DFT results

CaPd3Ti4O12 (#204) by r2SCAN + spin-orbit coupling (remark: The undoped crystal's own electrons and holes change the coefficient by 10 μV/K or more up to 10¹⁹ per cm³ at 600 K and up to 10²⁰ at 900 K, and the second set's often at heavier doping and lower temperature too. Those values, of which some even have their sign reversed, hang on the gap, and on giving electrons and holes the same relaxation time. r2SCAN usually makes a gap too narrow. HSE06 gives these bands a gap of 2.12 eV; The holes are so heavy that they may hop rather than move in bands, which the calculation assumes) → undoped Seebeck coefficient (600 K) -519 μV/K, undoped Seebeck coefficient (900 K) -401 μV/K
RbZn4P3 (#123) by r2SCAN → energy above hull 0.0 meV/atom, cohesive energy 2.51 eV/atom, density 4.43 g/cm³